When Si3O4 (P4/nmm) is calculated with DFT (r2SCAN), the net magnetic moment is 0.00 μB per atom.
When ordered Ba0.5Ca0.5B2C2 (P4/mbm) is calculated with DFT (r2SCAN), the net magnetic moment is 0.00 μB per atom.
When Cr2ZrGeSe6 (Fdd2) is calculated with DFT (r2SCAN), the net magnetic moment is 0.60 μB per atom.
We ran DFT (r2SCAN) on Li3WO4(OH) (P1) and found that its net magnetic moment is 0.00 μB per atom.